## InNbO4 (space group Pnc2)
HSE06 hybrid DFT results
calculated Eg: 4.89 eV

## VSiC2 (space group Pmn21), on the lattice of WSiC2
PBEsol+DMFT results
calculated Eg: 0.00 eV

## Mo₂Si₃C₅ (space group R3m), +2% (0001) biaxial strain
HSE06 hybrid DFT results
calculated Eg: 0.00 eV

## CuAuSn (space group I4/mmm), +0.5% biaxial strain in the (001) plane
HSE06 hybrid DFT results
calculated Eg: 0.00 eV

## BaCaOS (space group P63mc)
r2SCAN meta-GGA results
calculated Eg: 3.78 eV

## NbPdGe (space group P6̄2m)
HSE03 results
calculated Eg: 0.00 eV

## SnS₂ (space group R3̄m), +3% strain applied along the [11̄00] axis
r²SCAN+rVV10 results
calculated Eg: 1.43 eV
expt.: unstrained SnS2 (hexagonal, P-3m1): band gap 2.3 eV

## ordered Mg₀.₅Zn₀.₅S₀.₅Se₀.₅ (space group R3m)
LDA (VWN) results
calculated Eg: 1.72 eV

## ordered Sc₀.₇₅Al₀.₂₅N (space group I4/mmm)
HSEsol results
calculated Eg: 1.31 eV

## AgGaGeSeS₃ (space group P1), constrained to the NaGaGeSeS₃ lattice
r²SCAN+D3(BJ)-ATM results
calculated Eg: 1.86 eV

## LuNbS₃O (space group C2)
r2SCAN meta-GGA results
calculated Eg: 0.99 eV

## ScI3 (space group R-3), +3% biaxial strain in the (0001) plane, other dimensions held
DD-RSH-CAM results
calculated Eg: 4.08 eV

## ordered Sn₀.₁₂₅Ge₀.₂₅Si₀.₆₂₅ (space group I4̄2m)
DFT (PBEsol) results
calculated Eg: 0.40 eV

## Ca₂AuPd (space group Fm3̄m)
WC results
calculated Eg: 0.00 eV

## ordered Rb₀.₅K₀.₅NaSe (space group P4mm)
HSE06 hybrid DFT results
calculated Eg: 2.93 eV

## Ta8Al (space group I4/mmm), +1% biaxial strain in the (001) plane, other dimensions held
r²SCAN+SOC results
calculated Eg: 0.00 eV

## Pb₃Zn₂S₂Te₃ (space group Cm)
WC results
calculated Eg: 0.48 eV

## Ag₂ZnSiSe₄ (space group Pc)
DD-r²SCANH results
calculated Eg: 2.21 eV

## ordered GaAs₀.₅Sb₀.₅ (space group Cm), +3% strain applied along the [100] axis
CAM-B3LYP results
calculated Eg: 2.85 eV
expt.: unstrained GaAs0.5Sb0.5 (alloy, F-43m): band gap 0.81 eV

## Ni₂B (space group I4/mcm), +2% (001) biaxial strain
v2-sregTM results
calculated Eg: 0.00 eV
expt.: unstrained Ni2B (I4/mcm): band gap 0 eV (metallic, no gap)

## Ta₂NbCN₂ (space group Pm), under +4.5% shear between [100] and [010]
r²SCAN+SOC results
calculated Eg: 0.00 eV

## Sc2In2Ga3N7 (space group R3m), on the lattice of Sc2In2Al3N7
optPBE-vdW results
calculated Eg: 0.84 eV

## ordered Ga₀.₇₅Al₀.₂₅As₀.₅Sb₀.₅ (space group Pmm2)
HSE06 hybrid DFT results
calculated Eg: 0.85 eV

## TiRu2P2 (space group I4/mmm), on the lattice of ScRu2P2
HSE06 hybrid DFT results
calculated Eg: 0.00 eV